Formula; System; Functional; Remark; Average distance between the defect O and its 3 neighbouring Al atoms in a supercell of 64 lattice sites sampled at a single k-point [Å]
B3 AlAs; complex formed by an O dopant on an As site and the Al vacancy (O_As–V_Al), q = 0, C3v; RPBE at r2SCAN's lattice; the ground state's spin is unsure; 1.929